Simulation summary

DFT (PBEsol) gives the (100) surface of MgZnO2 (space group P4/nmm) (9.0 Å film) a valence band maximum below the vacuum level of 4.7 eV. DFT (r2SCAN) predicts that the AlInZr2 (110) surface (space group P4/mmm, tetragonal) (8.6 Å thick layer) has a mean nearest-neighbour distance of 2.959 angstrom, a film thickness (nucleus to nucleus) of 6.650 angstrom and a min. internuclear distance of 2.912 angstrom. hybrid DFT (HSE06) gives the Hg5S2Se2Te (100) surface (space group I-4m2, tetragonal) (8.7 Å thick layer) a valence band maximum below the vacuum level of 5.6 eV. hybrid DFT (HSE06) gives BeCd4Te5 (space group Cm, monoclinic) a theoretical largest Eg near the Fermi energy of 1.789 eV and a theoretical highest occupied to lowest unoccupied eigenvalue gap of 1.789 eV. DFT (PBEsol) gives Cr substituting for W in TaWV2C4 (space group P2/m) (1 in 4) a density of electronic states g(E) within roughly 0.4 eV on either side of the Fermi level of 0.501 states/eV per atom, a spin polarization around the Fermi energy of 3.45 % and a largest atomic spin magnetic moment of 1.048 μB. hybrid DFT (HSE06) gives a neutral Pt vacancy (next to 10 Fe and 2 Mn) in MnFe8Pt3 (space group Cmmm) (24-atom cell) (remark: not the ground state) a density of electronic states g(E) within roughly 0.4 eV on either side of the Fermi level of 0.330 states/eV per atom, a spin polarization around the Fermi energy of -45.37 %, a net spin magnetic moment per cell of 59.55 μB and a largest atomic spin magnetic moment of 4.032 μB. PBEsol+SOC predicts that a (10-10) film of MgLaCu2 (about 8 Å thick, with Co for the outermost Cu) has a theoretical Eg of 0.0 eV. DFT (r2SCAN) gives the Al3RuTa2 (10-10) surface (space group P6_3/mmc, hexagonal) (4.4 Å thick layer) an electron work function of 3.9 eV. BLYP predicts that AlGa5Sr4 (space group Amm2, orthorhombic) (remark: doubtful: it includes the strain energy of another functional's geometry) has a formation energy from the elements of -0.5 eV atom⁻¹. DFT (PBEsol) predicts that the Fe6NiPt5 (001) surface (space group Immm, orthorhombic) (5.6 Å thick layer) has a density of electronic states g(E) within roughly 0.2 eV on either side of the Fermi level of 0.961 states/eV per atom, a spin polarization around the Fermi energy of -50.46 % and a largest atomic spin magnetic moment of 3.099 μB. PBEsol+DMFT predicts that Al3IrNi2Y3 (space group P-62m, hexagonal) has a maximum long-time d-shell magnetic moment in the paramagnetic phase of 0.048 μB, a maximum short-time (τ = 0) d-shell moment of 0.998 μB and a quasiparticle mass enhancement factor m*/mb of 1.051. N12 gives AlHg2In7Sb8Te2 (space group Pm, monoclinic) a volume per atom of 34 Å^3/atom. BEEF-vdW predicts that the InZnZr2 (100) surface (space group I4/mmm, tetragonal) (8.7 Å thick layer) has a density of electronic states g(E) within roughly 0.2 eV on either side of the Fermi level of 0.976 states/eV per atom. DFT (PBEsol) gives the gamma-As2Rh2Sr (101) surface (15.2 Å thick layer) a theoretical Eg of 0.0 eV. hybrid DFT (HSE06) gives Al replacing Sn in Si7Sn (space group P2_1/m, monoclinic) (25% Al doping) a density of electronic states g(E) within roughly 0.4 eV on either side of the Fermi level of 0.042 states/eV per atom. r²SCAN+D3(BJ) gives a sheet of Hf2ZrS4Se2 (space group C2) (1 layer) a valence band maximum below the vacuum level of 6.4 eV. HSEsol predicts that the Hf2Ir3Mg (101) surface (space group P4/mmm, tetragonal) (15.0 Å thick layer) has a density of electronic states g(E) within roughly 0.2 eV on either side of the Fermi level of 0.265 states/eV per atom. DFT (PBEsol) predicts that Ag2CrF8Ga (space group Cmmm, orthorhombic) has a lowest zone-center optical phonon frequency (negative if imaginary) of 15.74 1/cm. DFT (PBEsol) predicts that the Ru3Ti2Y (110) surface (space group P4/mmm, tetragonal) (8.8 Å thick layer) has a surface energy γ of 2.2 J/m^2. SOGGA11 predicts that La replacing Sc in wolframite-type scandium orthoniobate (substitution level 1/4) (remark: doubtful: the cell isn't fully relaxed) has a substitution energy E_sub of 0.2 eV. optB86b-vdW predicts that Co7Ga3 (space group C2/m, monoclinic) has a density of electronic states g(E) within roughly 0.2 eV on either side of the Fermi level of 1.014 states/eV per atom, a spin polarization around the Fermi energy of -48.97 % and a largest atomic spin magnetic moment of 1.588 μB. DFT (r2SCAN) predicts that the CuLa3 (100) surface (space group Imm2, orthorhombic) (3.6 Å thick layer) has a density of electronic states g(E) within roughly 0.2 eV on either side of the Fermi level of 1.305 states/eV per atom. MACE-MPA-0 (machine-learned potential) gives Pb replacing Sn (next to 6 Se) in SSe5Sn2Ta (space group P3m1, trigonal) (substitution level 1/8) (remark: doubtful: it includes the strain energy of another functional's geometry) a substitution energy E_sub of 1.1 eV. SevenNet-0 (machine-learned potential) predicts that Y2ScGaC2O2 (space group P2/m) has a Voigt–Reuss–Hill shear modulus of 55.85 GPa, an aggregate Young's modulus Y (VRH) of 145.6 GPa, a highest phonon frequency at q = 0 for the cell used in the calculation of 603.0 1/cm, an enthalpy of mixing ΔH_mix from the R-3m end members YScCO and YGaCO of 24.2 meV/atom, a Hill-averaged Poisson ratio of 0.303 and an aggregate compressional wave velocity VP of 6.403 km/s.